DFT results

monoclinic Ba2 Ca2 Ge1 S8 Si1 (Pm); HSE06 (remark: doubtful: it includes the strain energy of another functional's geometry); energy of mixing from BaCaGeS4 and BaCaSiS4 in the P21/m structure: 1.021 meV/atom